First-principles data

amorphous indium gallium zinc oxide with an atomic ratio of In:Ga:Zn = 10:1:1, Ga atom (neighbours O at 1.85, 1.85, 2.03 and 2.12 Å; H at 1.66 Å; nearest metal In at 3.04 Å; 1.66 Å from the defect) at an O vacancy holding two H (charge +2; as one H on metal and a hydroxyl; the missing O was bonded to 3 In and 1 Ga; nearest metals Ga at 1.8 Å, In at 2.2 Å, In at 2.5 Å, In at 2.8 Å and In at 3.6 Å); LAK ΔSCF on r2SCAN geometries (remark: not checked against measurements; a learned potential made the glass; includes a lasting rearrangement of the glass; without the cell's charged background, about 0.2 eV higher per unit of positive charge); XPS chemical shift ΔEb of the Ga 2p level relative to its mean in the defect-free film 0.14 eV
Si(100)-(2×1), with one F on each dimer atom, one impact of a neutral 75 eV Ar atom, incident along the normal, aimed at a point 0.1 Å from the highest atom, which is F, on a line that passes 0.11 Å from F 1.5 Å above the top and 0.60 Å from Si at the top, slab at 0 K; RPBE on r2SCAN geometries (remark: not checked against measurements; an atom ended towards the impact's periodic image; the slab is thin for this impact; not converged with the k-mesh; one trajectory, not a mean); ΔE from the pre-impact slab and free projectile to the relaxed slab and everything that left it, at rest 16.15 eV